[optB88-vdW] CdI2-type NiO2, uniaxial strain ε = +1.6% along [1-100] (remark: doubtful: it relaxed to a cell whose proportions differ from the given one's by over 8%): volume per atom = 10.0 Å^3/atom
[r²SCAN] TiTa4Mo (space group F-43m): volume per atom = 18.3 Å^3/atom